DFT results

1. amorphous Al2O3 with 7.2 F per nm², etch step HBr(g) → Br (on 1 Al) + H (on 1 O), with the surface's O-Al and O-Al parted (HBr splitting its H-Br bond, starting over Al and O), 1.11 nm² cell: HSE06-D3(BJ)//r2SCAN+rVV10 (remark: not checked against measurements; one patch of a glass that a learned potential made; other bonds change too; the surface is metastable, as it has a lower form) energy of the same dissociation from the separated reactants to its lowest product found, which may be bonded otherwise than in the equation -1.55 eV